oxygen-vacancy–nitrogen complex near the interface of an amorphous La2O3 film on amorphous SiO2, 1.8 angstroms inside the La2O3 (amorphous) from interface 1; TASK (remark: one site in one model; a metastable level in HSE06; the same calculation in HSE06 missed its lab check); defect level (0/-1) above EV of a-La2O3: 1.29 eV
a-La2O3/a-HfO2 interface with a nearby oxygen vacancy, 4.5 Å from interface 2 in a-La2O3, coordinated by 4 La; TASK (remark: one site in one model; not converged with the cell's size; a lower structure may be missing; the same calculation in HSE06 missed its lab check); defect level (+2/+1) above EV of a-La2O3: 2.73 eV